{"compound": "Rb2SrIn", "space_group": "P4/mmm, No. 123", "method": "rev-vdW-DF2", "compression modulus [GPa]": 7}
{"compound": "K2AlInTe4", "space_group": "I-42m, No. 121", "method": "SevenNet-0 (machine-learned potential)", "compression modulus [GPa]": 14}
{"compound": "La2CuOsSi6", "space_group": "Amm2, No. 38", "method": "PET-OMAD-S (machine-learned potential)", "compression modulus [GPa]": 107}
{"compound": "Hf2PdPt5", "space_group": "I4/mmm", "method": "DFT-PBEsol", "compression modulus [GPa]": 250}